Computed values

| crystal | symmetry | theory | result |
|---|---|---|---|
| Ba3Ti2O7 | Fmm2 | r2SCAN | shear modulus 52.6 GPa; Young's modulus 134 GPa; Poisson ratio 0.28; density 5.95 g/cm³; hydrostatic bulk modulus 99.5 GPa; universal anisotropy index 0.92 |
| AlSn2Sr2 | Ibam, no. 72 | r2SCAN | states at the Fermi level per eV per atom of its element (Sr 4d) 0.37; states at the Fermi level per eV per atom of its element (Al 3p) 0.051; states at the Fermi level per eV per atom of its element (Sn 5s) 0.011; states at the Fermi level per eV per atom of its element (Sn 5p) 1.07 |